Simulation summary

ordered In0.25Ga0.75Se in Cm was studied in PBE+D3, where its harmonic mean of the directional hole effective masses equals 0.164 m_e.
ordered CdSe0.2Te0.8 in Cm was studied in PW91, where its harmonic mean of the directional hole effective masses equals 0.151 m_e.
ordered Ba0.5Sr0.5Zr0.5Ti0.5O3 in Pmmm was studied in PBE+U, where its harmonic mean of the directional hole effective masses equals 1.317 m_e.
ordered In0.75Ga0.25Se in Cm was studied in PBE+D3(BJ), where its harmonic mean of the directional hole effective masses equals 0.114 m_e.
SnSe2 (tin diselenide) in Fdd2 was studied in PBEsol, where its harmonic mean of the directional hole effective masses equals 0.316 m_e.
Within PBE+D3(BJ), a two-dimensional (2D) nanosheet of 2H-WSSe in P6_3mc (2-layer) is found to have a harmonic mean of the directional hole effective masses of 1.069 m_e.
Within WC, Ge2N2O in Cmc2_1 is found to have a harmonic mean of the directional hole effective masses of 1.452 m_e.
A two-dimensional (2D) nanosheet of ordered Hf0.5Zr0.5PCl in Pm (2-layer) was studied in PBE+D3(BJ) (remark: doubtful), where its harmonic mean of the directional hole effective masses equals 1.646 m_e.
KBiO3 in R-3 was studied in mBJ (remark: doubtful), where its harmonic mean of the directional hole effective masses equals 6.936 m_e.
Within AM05, KAgNa2Ti2O6 in C2 is found to have a harmonic mean of the directional hole effective masses of 2.165 m_e.
Within PBEsol, Cs4CdPb3Br12 in Im-3m (remark: doubtful) is found to have a harmonic mean of the directional hole effective masses of 0.294 m_e.
Within PBE+D3, ordered MgSn0.5Si0.5N2 in I-4 is found to have a harmonic mean of the directional hole effective masses of 1.074 m_e.